Computed values

monoclinic HfO2 (No. 14), W–Mg complex (W_Hf–Mg_Hf), charge -1, spin 1/2, about C1 symmetry, nucleus: O with 1 W at 1.86 Å, 1 Hf at 2.09 Å and 1 Mg at 2.30 Å, 1.86 Å from the atom with the most spin; HSE06; a_iso(¹⁷O) 1.17 MHz; uniaxial hyperfine constant b of the oxygen-17 nucleus (A∥ = a + 2b) -6.22 MHz; e²qQ/h for ¹⁷O -2.67 MHz; quadrupolar asymmetry parameter ηQ 0.88; Voronoi spin population of the atom 0.030 electrons; p-projected spin magnetization within the atom's PAW sphere 0.009 electrons
α-Al2O3 (R-3c), Ca on Al's site next to a vacancy of O, charge 0, spin 1/2, about C1 symmetry, nucleus: O with 4 Al at 1.85 to 1.98 Å, 1.96 Å from the atom with the most spin; HSE06; a_iso(¹⁷O) -48.4 MHz; uniaxial hyperfine constant b of the oxygen-17 nucleus (A∥ = a + 2b) -6.99 MHz; e²qQ/h for ¹⁷O 2.63 MHz; quadrupolar asymmetry parameter ηQ 0.50; Voronoi spin population of the atom 0.048 electrons; s-orbital spin population in the atom's PAW sphere 0.005 electrons
monoclinic ZrO2, Ru substituting for Zr, charge +1, spin 3/2, about C1 symmetry, nucleus: O with 1 Ru at 1.87 Å and 2 Zr at 2.15 to 2.23 Å, 1.87 Å from the atom with the most spin; r2SCAN on HSE06 geometries (remark: in a test radical the isotropic part was over 25% off the all-electron value); a_iso(¹⁷O) -10.0 MHz; uniaxial hyperfine constant b of the oxygen-17 nucleus (A∥ = a + 2b) 6.29 MHz
HfZrO4 (No. 7), vacancy–Ta complex (V_O–Ta_Hf), polar orthorhombic phase, Hf and Zr in alternate (001) planes, charge -2, spin 1/2, on the O site with 1 Hf and 2 Zr at a mean 2.11 Å, about C1 symmetry, nucleus: O with 2 Zr at 2.08 to 2.20 Å, 1 Hf at 2.15 Å and 1 Ta at 2.38 Å, 2.38 Å from the atom with the most spin; DD-PBE0 on HSE06 geometries; a_iso(¹⁷O) -6.75 MHz; uniaxial hyperfine constant b of the oxygen-17 nucleus (A∥ = a + 2b) -2.98 MHz; e²qQ/h for ¹⁷O -1.41 MHz; Voronoi spin population of the atom 0.038 electrons